Computed values

Formula  System  Method  Remark  CBM depth below vacuum [eV]
antimony sulfide  2D slab, uniaxial strain ε$_{xx}$ = +1.6%, x ∥ shortest lattice vector  DFT (LDA)  -  4.5
AgSb2BiSe6  sheet  DFT-PBEsol  doubtful  4.8